Simulation summary

| Crystal | System | Functional | Remark | Segregation energy ΔE_seg from a bulk Mo substitutional site (negative if bound) [eV] |
|---|---|---|---|---|
| Ag at the Σ5 (310)[001] symmetric tilt grain boundary in bcc Mo | substituting on the most compressed Mo site, one solute atom per 0.78 nm² | DFT-r2SCAN | this method missed its lab check | 0.01 |